Simulation summary

crystal	case	method	remark	result
missing oxygen atom with 2 added hydrogen atoms near the interface of o-Hf0.5Zr0.5O2(100) on a-SiO2	at a depth of 1.9 Å in amorphous SiO2 from interface 1	hybrid DFT (HSE06)	one site in one model; the passivant doesn't stay bonded at the defect	net spin moment (charge state 0) 0.00 μB
interstitial O near the interface of HfSiO4 on Si(001)	0.5 Å into the Si from interface 2, the lower (001) face of Si against HfSiO4, bonded to 2 Si at charge 0	hybrid DFT (HSE06)	one site in one model	net spin moment (charge state 0) 0.00 μB; length of the O atom's shortest bond, to Si (charge state 0) 1.620 Å; intrinsic atomic orbital (IAO) charge of the O atom (charge state 0) -0.89 e
O interstitial near the SiO2/4H-SiC(11-20) interface	0.6 Å inside a-SiO2 from interface 1, Si coordination number 2 (q = +2) and 2 (q = -2)	hybrid DFT (HSE06)	one site in one model; the defect moves or rebonds away from this site	net spin moment (charge state +1) 1 μB; length of the O atom's shortest bond, to Si (charge state +1) 1.619 Å; intrinsic atomic orbital (IAO) charge of the O atom (charge state +1) -0.88 e; largest Hirshfeld spin of one atom, on C (charge state +1) 0.53 μB
Al vacancy near the interface of SiO2 deposited on the polar faces of Al0.25Ga0.75N	site 3.1 Å inside Al0.25Ga0.75N from interface 1, where the metal face (0001) of Al0.25Ga0.75N meets SiO2, with 4 N nearest neighbours	hybrid DFT (HSE06)	one site in one model	net spin moment (charge state -3) 0.00 μB; shortest distance across the vacancy, N-N (charge state -3) 3.10 Å
interstitial H near the Al2O3/As-terminated GaAs(001) interface	2.4 Å into the GaAs from interface 2, the lower As-terminated (001) face of GaAs against Al2O3, bonded to 1 As at charge +1, bonded to 1 Ga at charge -1	hybrid DFT (HSE06)	one site in one model; its depth differs with its charge	net spin moment (charge state +1) 0.00 μB; length of the H atom's shortest bond, to As (charge state +1) 1.517 Å; intrinsic atomic orbital (IAO) charge of the H atom (charge state +1) 0.03 e
a Si dangling bond (backed by two O and one Si) with added S near the interface of SiO2 on Si(001) (model 2)	0.9 Å into the amorphous SiO2 from interface 1	hybrid DFT (HSE06)	one site in one model; the passivant also bonds to other atoms	net spin moment (charge state -1) 0.00 μB; length of the S atom's shortest bond, to Si (charge state -1) 2.081 Å; intrinsic atomic orbital (IAO) charge of the S atom (charge state -1) -0.58 e
Re on Mo's site beside O on Se's site in free-standing monolayer 2H-MoSe2	-	hybrid DFT (HSE06)	such sites, shapes and spins missed their lab check	net spin moment (charge +1) 0.0 μB; distance from the Re atom to its nearest neighbour, O (charge +1) 2.03 Å; Bader charge of the Re atom (charge +1) 0.91 e; distance from the O atom to its nearest neighbour, Re (charge +1) 2.03 Å; Bader charge of the O atom (charge +1) -1.08 e; net spin moment (charge 0) 1 μB
N substituting for O near the a-Al2O3/a-InGa3Zn2O8 interface	z = 2.5 Å into a-InGa3Zn2O8 (z = 0 at interface 1), bonding neighbors: 2 Ga, 2 Zn	hybrid DFT (HSE06)	one site in one model	net spin moment (charge state -1) 0.00 μB; length of the N atom's shortest bond, to Ga (charge state -1) 1.840 Å; intrinsic atomic orbital (IAO) charge of the N atom (charge state -1) -1.25 e
SH added to a Si dangling bond backed by two N and one O, near the interface between Si2N2O and the (001) face of Si	at a depth of 3.4 Å in amorphous Si2N2O from interface 2	hybrid DFT (HSE06)	one site in one model; its depth differs with its charge	net spin moment (charge state 0) 0.00 μB
V_Si(H)_3 complex in the near-interface region of Si3N4 on Si(001)	depth in Si = 1.2 Å, relative to interface 1	hybrid DFT (HSE06)	one site in one model	net spin moment (charge state 0) 1 μB; largest Hirshfeld spin of one atom, on Si (charge state 0) 0.49 μB
an O vacancy with added F near the interface of Al2O3 on In-terminated InP(001)	0.1 Å into the amorphous Al2O3 from interface 1, the upper cation-terminated (001) face of InP against Al2O3	hybrid DFT (HSE06)	one site in one model	net spin moment (charge state +1) 0.00 μB; length of the F atom's shortest bond, to Al (charge state +1) 1.761 Å; intrinsic atomic orbital (IAO) charge of the F atom (charge state +1) -0.53 e
interstitial H near the interface of amorphous La2O3 on amorphous SiO2	4.0 Å into the amorphous La2O3 from interface 1, bonded to 1 La + 1 O at charge +1, bonded to 3 La at charge -1	hybrid DFT (HSE06)	one site in one model; the H stays a proton, with its electrons on the stack's own atoms; a charge may be bound only by the small cell	net spin moment (charge state 0) 1 μB; length of the H atom's shortest bond, to O (charge state 0) 0.986 Å; intrinsic atomic orbital (IAO) charge of the H atom (charge state 0) 0.35 e; largest Hirshfeld spin of one atom, on La (charge state 0) 0.20 μB
interstitial Cl near the interface of Si4O5N2 on Si(001)	0.1 Å into the Si from interface 2, bonded to 1 Si at charge +1, bonded to 1 Si at charge -1	hybrid DFT (HSE06)	one site in one model; the defect moves or rebonds away from this site	net spin moment (charge state -1) 0.00 μB; length of the Cl atom's shortest bond, to Si (charge state -1) 2.283 Å; intrinsic atomic orbital (IAO) charge of the Cl atom (charge state -1) -0.36 e
O vacancy near the interface of SiO2 on a Si0.75Ge0.25(110) layer strained to the Si lattice	a-SiO2 side, 2.4 Å from interface 1, site with 2 Si nearest neighbors	hybrid DFT (HSE06)	one site in one model	net spin moment (charge state +1) 1 μB; shortest distance across the vacancy, Si-Si (charge state +1) 3.94 Å; largest Hirshfeld spin of one atom, on Si (charge state +1) 0.68 μB
Si on C's site near the interface of Al2O3 on 4H-SiC(0001)	0.5 Å into the 4H-SiC from interface 2, the C face, (000-1), of 4H-SiC against Al2O3, at a site bonded to 1 O + 3 Si	hybrid DFT (HSE06)	one site in one model	net spin moment (charge state +2) 2 μB; length of the Si atom's shortest bond, to O (charge state +2) 1.587 Å; intrinsic atomic orbital (IAO) charge of the Si atom (charge state +2) 0.66 e; largest Hirshfeld spin of one atom, on Si (charge state +2) 0.44 μB
near-interface O vacancy with 2 N substituted for 2 O beside it, for amorphous ZrO2 on amorphous Al2O3	at a depth of 0.1 Å in amorphous Al2O3 from interface 1	hybrid DFT (HSE06)	one site in one model; involves a charge at which two N have bonded as N2 or its anion	net spin moment (charge state +5) 1 μB; largest Hirshfeld spin of one atom, on N (charge state +5) 0.35 μB
Al2O3/Ge(001) interface with a nearby oxygen vacancy	at 0.6 Å from interface 2 into a-Al2O3 (bottom Ge(001) face / a-Al2O3), site bonded to 1 Al plus 2 Ge	hybrid DFT (HSE06)	one site in one model	net spin moment (charge state -1) 1 μB; shortest distance across the vacancy, Ge-Al (charge state -1) 2.91 Å; largest Hirshfeld spin of one atom, on Ge (charge state -1) 0.22 μB
V_As near the In0.5Al0.5As/In0.5Ga0.5As(001) interface, with the In0.5Al0.5As pseudomorphic	depth in In0.5Ga0.5As = 6.6 Å relative to interface 1, first-shell neighbours 2×Ga, 2×In	hybrid DFT (HSE06)	one site in one model	net spin moment (charge state -1) 0.00 μB; shortest distance across the vacancy, Ga-In (charge state -1) 2.83 Å
(V_O + H) near the interface of polar-oriented GaN with overlying SiO2	GaN(0001)/a-SiO2, Ga face, interface 1, distance 1.2 Å into a-SiO2	hybrid DFT (HSE06)	one site in one model; the passivant doesn't stay bonded at the defect	net spin moment (charge state +3) 0.00 μB; length of the H atom's shortest bond, to O (charge state +3) 0.974 Å; intrinsic atomic orbital (IAO) charge of the H atom (charge state +3) 0.42 e
interstitial O atom in the vicinity of the a-Al2O3/a-InGaZnO4 interface	on the a-InGaZnO4 side, 4.4 Å from interface 1, bonds: 2 O at charge +2, 2 Ga and 1 Zn at charge -2	hybrid DFT (HSE06)	one site in one model; its depth differs with its charge	net spin moment (charge state +2) 0.00 μB; length of the O atom's shortest bond, to O (charge state +2) 1.415 Å; intrinsic atomic orbital (IAO) charge of the O atom (charge state +2) 0.01 e
interstitial H near the interface of SiO2 on relaxed Si0.25Ge0.75(001)	d = 1.2 Å from interface 2 into a-SiO2, bonding: 1 Ge (q = +1), 1 Si (q = -1)	hybrid DFT (HSE06)	one site in one model; its rebonding leaves an atom further out short of a bond	net spin moment (charge state 0) 1 μB; length of the H atom's shortest bond, to Ge (charge state 0) 1.536 Å; intrinsic atomic orbital (IAO) charge of the H atom (charge state 0) -0.07 e; largest Hirshfeld spin of one atom, on Ge (charge state 0) 0.46 μB
W substituting for Hf near the a-HfO2/a-InGaZn4O7 interface	a-HfO2 side, 0.6 Å from interface 1, site with 5 O nearest neighbors	hybrid DFT (HSE06)	one site in one model	net spin moment (charge state +1) 1 μB; length of the W atom's shortest bond, to O (charge state +1) 1.783 Å; intrinsic atomic orbital (IAO) charge of the W atom (charge state +1) 1.77 e; largest Hirshfeld spin of one atom, on W (charge state +1) 0.75 μB
N substituting for O near the a-HfO2/a-In3GaZn2O8 interface	mixed Ga/In/Zn coordination (1/2/1), 6.4 Å inside a-In3GaZn2O8 from interface 1	hybrid DFT (HSE06)	one site in one model; its depth differs with its charge	net spin moment (charge state +5) 0.00 μB; length of the N atom's shortest bond, to O (charge state +5) 1.210 Å; intrinsic atomic orbital (IAO) charge of the N atom (charge state +5) 0.30 e
vacant O site with H and F introduced, near the interface of amorphous SiO2 on amorphous InGaZnO4	at a depth of 6.4 Å in amorphous InGaZnO4 from interface 1	hybrid DFT (HSE06)	one site in one model	net spin moment (charge state +2) 0.00 μB